Calculated properties

| compound | space group | case | theory | remark | result |
|---|---|---|---|---|---|
| ScGaCl6 | C2 | - | evGW@r2SCAN | - | strong-absorption onset (α = 10 μm⁻¹) 7.579 eV; power reflection coefficient at 589 nm 7.049 %; real part of the complex refractive index at 589 nm 1.723; extinction coefficient at 589 nm 0.000; real part of the complex refractive index at 193 nm 1.953; extinction coefficient at 193 nm 0.000 |
| SiSe2 | I-42d | - | r2SCAN+D3(BJ) | - | bulk modulus K 28 GPa |
| Co5Ni2Si2Ge2 | P3m1 | - | DFT (r2SCAN) | - | cell volume per atom 11.7 A^3/atom |
| stannite Ag2ZnSiSe4 | - | -1.5% (001) biaxial strain, out-of-plane dimension fixed | DFT (r2SCAN) | - | strain energy 4.388 meV atom⁻¹; mean biaxial stress (tension positive) -1.944 GPa |
| CdAl2O4 | P21/m | -2% biaxial strain in the (001) plane | DFT (r2SCAN) | - | cell volume per atom 9.9 A^3/atom |
| NaCdCl3 | R-3 | - | hybrid DFT (HSE06) | doubtful: it includes the strain energy of another functional's geometry | formation energy per atom -1.49 eV atom⁻¹ |
| Pt2Pd3 | I4/mmm | - | EAM (force field) | without LO-TO splitting | highest phonon wavenumber at q = 0 (without LO–TO splitting) 197 cm-1 |
| H2V2O5 | C2/m | biaxially strained by -1.2% in the (001) plane | DFT (PBEsol) | - | net magnetization 0.22 μB per atom |
| RbBe4As2P | C2/m | - | DFT (r2SCAN) | - | electron band mass 0.35 m0 |
| CsRbSn2O3 | R-3m | sheared by +3.6% between the [1-100] and [0001] axes | r2SCANh | - | calculated E_g^dir 1.903 eV |
| CsRbBi2O5 | P1 | - | MS-PBEl | doubtful | harmonic average of the effective mass of holes over crystal directions 1.166 m0 |
| CsAuBr2 | P4/nmm | - | HSE12s | - | calculated E_g^dir 2.263 eV; harmonic average of the effective mass of holes over crystal directions 1.054 m0 |
| Rb2MgCdF6 | Fm-3m | biaxially strained by +1% in the (001) plane | hybrid DFT (HSE06) | doubtful: two programs disagree under PBEsol | harmonic average of the effective mass of holes over crystal directions 7.609 m0 |
| Ba2SrZr2TiO9 | P-3m1 | - | DFT (r2SCAN) | - | cell volume per atom 13.9 A^3/atom |
| ordered Mg0.5Cd0.5S | P4/mmm | - | hybrid DFT (HSE06) | - | calculated E_g^dir 2.503 eV; G_Hill 44.43 GPa; Young's modulus E in the Hill approximation 112.7 GPa; elastic stiffness c11 141.2 GPa; elastic stiffness c12 50.11 GPa; elastic stiffness c13 51.61 GPa |
| CuIn4AlTe8 | P-42m | - | PET-OMat-S (machine-learned potential) | - | cell volume per atom 35.3 A^3/atom |